First-principles data

formula; case; functional; remark; result
fluorinated wurtzite ZnO(10-10) with 11.9 F per nm²; "O atom (bonded to H and C; donating an H bond to O) of intact adsorbed acetic acid, coverage 0.75 per nm²"; PBEsol ΔSCF on r2SCAN+rVV10 geometries; "not checked against measurements; the surface is metastable, as it has a lower form"; core-level O 1s binding-energy shift (relative to O bonded to H and C in gaseous AcOH) -0.90 eV
Ir(111), with a quarter layer of O in fcc hollows (2×2); "band of the bend of CH bonded to two C and Ru (mixed with the skeletal bend at CH bonded to two C and Ru; the 6th highest in wavenumber of 6 such; 5 modes per cell) at the reacting site after the step RuCp2 → Ru(C5H5)* + C5H5*, 1.0 nm² cell"; r2SCAN+rVV10; "such values missed their lab check in r2SCAN+rVV10; the product may have lower forms"; "harmonic wavenumber (intensity-weighted mean) 817 cm-1; harmonic wavenumber with D in place of H 665 cm-1"
single Rh-for-Zr substitution 4.6 Å under the terminating Si plane of ZrSi2(021); axes c < a < b; RPBE on rescaled rev-vdW-DF2 geometries; the same calculation in rev-vdW-DF2 missed its lab check on pure metals; substitution energy (Rh taken from solid Rh, Zr returned to solid Zr) 2.26 eV
In-Ga-Zn oxide (amorphous, 4:1:1 metal atomic ratio); "13 non-hydroxyl O atoms (those within 4 Å of the defect) at interstitial H (charge -1; as a hydroxyl; nearest metals Zn at 2.5 Å, In at 2.5 Å, In at 2.7 Å, In at 2.8 Å and In at 3.0 Å)"; r²SCAN; "not checked against measurements; a learned potential made the glass; metals trap two of the electrons, and in HSE06 such forms are almost never as stable as charge +1; includes a lasting rearrangement of the glass; without the cell's charged background, about 0.2 eV higher per unit of positive charge"; mean initial-state O 1s binding-energy shift (relative to the same atoms without the defect) 0.08 eV